{"compound": "C", "space_group": "Fd-3m", "system": "S on C's site next to interstitial H", "method": "r²SCAN", "E(0/+1) - E_VBM [eV]": 3.39, "E(−1/0) - E_VBM [eV]": 4.55}
{"compound": "Ba₃CaSi₂", "space_group": "Ibam, no. 72", "system": "Li substituting for Ca", "method": "HSE", "E(−1/0) - E_VBM [eV]": 0.00, "E_CBM - E(−1/0) [eV]": 0.34}